gaseous RuO2, name: ruthenium dioxide by r²SCAN-D4//ωB97X-D3(BJ) (remark: not checked against measurements) => AIE 9.55 eV, vertical electron affinity (VEA) 2.23 eV, adiabatic electron affinity EA_ad 2.37 eV, E(neutral) − E(anion) at the anion's equilibrium geometry 2.36 eV